Calculated properties

1. CaRhZn₂ (Cmcm), neutral Zn monovacancy: r2SCAN change in total cell magnetization due to one vacancy 0.00 μB
2. BaPb3Te4 (Cmmm), neutral Pb vacancy: r2SCAN+rVV10 change in total cell magnetization due to one vacancy 0.00 μB